Calculated properties

r2SCAN+D3(BJ) run on As4Te5 (P21/m) finished: theoretical smallest direct gap = 1.009 eV
evGW0@PBEsol run on scandium aluminum nitride Sc2AlN3 (P-3m1), -1.5% (0001) biaxial strain finished: theoretical smallest direct gap = 2.993 eV
DD-RSH-CAM+SOC run on RbTlPb2Cl6 (R3) finished: theoretical smallest direct gap = 3.550 eV
DSH run on Ba2Ag2S2Se (C2/m), -1.5% biaxial strain in the (001) plane finished: theoretical smallest direct gap = 2.518 eV
HSE06 run on delafossite CuAlO2 (R-3m), -1% uniaxial strain parallel to [0001] finished: theoretical smallest direct gap = 4.015 eV
DSH run on calcium titanium nitride CaTiN2 (P4/nmm), in the unit cell of CaHfN2 finished: theoretical smallest direct gap = 2.647 eV
GW (G0W0 from r2SCAN) run on lead cadmium iodide Pb2CdI6 (P-31m) finished: theoretical smallest direct gap = 3.779 eV
DD-r2SCANH run on NaBa2AgBr6 (R3), at 1 GPa finished: theoretical smallest direct gap = 5.803 eV
HSE06 run on Mg2ZrGeN4 (Pmn21) finished: theoretical smallest direct gap = 4.210 eV
HISS run on Cs2GeF2Cl4 (I4/mmm), at 1 GPa finished: theoretical smallest direct gap = 5.081 eV
LDA run on rutile-type CaBr2 (P42/mnm) finished: theoretical smallest direct gap = 4.114 eV
LDA (VWN) run on ZnGeN2 (R-3m), +1% (10-10) biaxial strain finished: theoretical smallest direct gap = 0.879 eV; vs expt.: unstrained ZnGeN2 (Pna21): band gap = 3.2 eV
HSE12s run on CdZn5S4Te2 (P3m1) finished: theoretical smallest direct gap = 0.497 eV
r2SCANh run on CaMgSeS (Amm2), -3.6% strain along [010], no Poisson relaxation finished: theoretical smallest direct gap = 3.749 eV
WC run on GeHfO3 (P21/m) finished: theoretical smallest direct gap = 2.650 eV
HSE06 run on scandium indium aluminum oxide ScInAl2O6 (P-3m1) finished: theoretical smallest direct gap = 4.893 eV